Computed values

HgPO2I [No. 11]
functional: LDA
mean electron effective mass: 0.83 electron masses

ordered MgHf0.5Ti0.5O3 [No. 146]
functional: GGA-PBEsol
remark: doubtful
mean electron effective mass: 2.83 electron masses

CaCdBr2 [No. 166]
functional: HSE
mean electron effective mass: 0.37 electron masses

Na2YScSe2S2 [No. 10]
functional: HSE
remark: doubtful
mean electron effective mass: 0.58 electron masses

ordered BaCaSi0.5Ge0.5Te4 [No. 6]
functional: r²SCAN
mean electron effective mass: 0.45 electron masses

CsAlSe2 [C2/c]
functional: mTASK
mean electron effective mass: 0.92 electron masses

Ti4Ni4In2BiSb [No. 82]
functional: HISS
remark: doubtful
mean electron effective mass: 0.48 electron masses

ordered Mg0.75Cd0.25O [No. 25]
functional: optB86b-vdW
mean electron effective mass: 0.30 electron masses

Na4OBrI [No. 107]
functional: MGGAC
mean electron effective mass: 0.35 electron masses

CsLi2VO4 [No. 121]
functional: LDA+U
mean electron effective mass: 2.92 electron masses

ordered CsAcSe0.5S1.5 [No. 6]
functional: GGA-PBEsol
remark: doubtful
mean electron effective mass: 0.54 electron masses

ordered GeS1.5Se0.5 [No. 8]
functional: HSE06+D3(BJ)
mean electron effective mass: 0.55 electron masses

ordered Sc0.4Ga0.2Al0.4N [No. 160]
functional: HSE
mean electron effective mass: 0.46 electron masses

ZnIn3PTe2Se2 [No. 1]
functional: LDA
mean electron effective mass: 0.08 electron masses

KSrHgP [No. 216]
functional: r²SCAN
mean electron effective mass: 0.22 electron masses

La3NOS2 [No. 12]
functional: GGA-PBEsol
mean electron effective mass: 0.98 electron masses

CoIr3Sb4TeSe3 [No. 146]
functional: vdW-DF
mean electron effective mass: 0.38 electron masses

SrLuAgSe3 [Cmcm]
functional: GGA-PBEsol
mean electron effective mass: 0.63 electron masses

ordered Hg0.25Zn0.75S0.5Se0.5 [No. 35]
functional: r2SCAN-L
mean electron effective mass: 0.11 electron masses

HfSn2GeO8 [No. 44]
functional: r²SCAN
mean electron effective mass: 0.28 electron masses

CsRbHgO2 [No. 107]
functional: TASK
mean electron effective mass: 1.09 electron masses

Cu2GaBS4 [No. 82]
functional: GGA-PBEsol
remark: doubtful
mean electron effective mass: 0.27 electron masses

Cs2SnCl3I [No. 107]
functional: r²SCAN
mean electron effective mass: 0.28 electron masses

In2GaAl3P6 [P-4m2]
functional: r²SCAN
remark: doubtful
mean electron effective mass: 0.40 electron masses

Zr2Pt2GaSb [No. 122]
functional: TM
remark: doubtful
mean electron effective mass: 0.91 electron masses

ordered Sc2Te2.5Se0.5 [No. 5]
functional: r²SCAN
remark: doubtful
mean electron effective mass: 0.88 electron masses

LiTiPdAl [F-43m]
functional: r²SCAN
mean electron effective mass: 2.11 electron masses

Ca2LaNbO6 [C2/m]
functional: r²SCAN
mean electron effective mass: 0.94 electron masses

SrAg2S2 [No. 164]
functional: HISS+SOC
mean electron effective mass: 0.23 electron masses

CsY2TlSe4 [No. 187]
functional: MS-B86bl
mean electron effective mass: 0.71 electron masses

Rb2LiIrI5Br [No. 8]
functional: vdW-DF2
mean electron effective mass: 0.93 electron masses

titanium orthosilicate [No. 65]
functional: WC
mean electron effective mass: 0.83 electron masses